Calculated properties

formula  case  method  remark  Bader charge on the kicked Ge atom before the kick [e]  mean Bader charge on the bonded Ge neighbors before the kick [e]  mean Bader charge on the bonded Si neighbors before the kick [e]
Si0.5Ge0.5(100)-(2×1), with one H on each dimer atom, then modified (added HCl: 1.6 per nm²)  recoil ejection of GeH2 from the surface, kick along the outward normal to the group GeH2 as a whole, which has 1 Ge-Ge and 1 Ge-Si bonds to the surface and whose Ge lies 1.82 Å below the highest atom, 1.22 nm² cell at 0 K  DFT-r2SCAN  Bader's method divides the host's own bonds unreliably  0.47  -0.11  0.07